First-principles data

formula, case, functional, remark, 0 K thermochemical threshold energy [eV]
dissociation of an isolated CuF2 molecule into CuF and F⁻ upon capture of a free electron, -, B2GP-PLYP-D3(BJ)//ωB97X-D3(BJ), not checked against measurements, -0.06
electron-induced heterolytic cleavage CrOF2 → CrOF⁺ + F⁻ in the gas phase, -, CCSD(T)//ωB97X-D3(BJ), not checked against measurements; some of this molecule's thresholds have a large triples correction; spin-contaminated, 11.05
gas-phase dissociative electron attachment e⁻ + NEtMe → C2H5⁻ + NMe, parent molecule: ethylmethylaminyl radical, B2GP-PLYP-D3(BJ)//ωB97X-D3(BJ), not checked against measurements, 3.35
CClBrI + Cl⁺ + 2e⁻ channel in the electron ionization of gas-phase CCl2BrI, -, ωB97M-V//ωB97X-D3(BJ), -, 15.89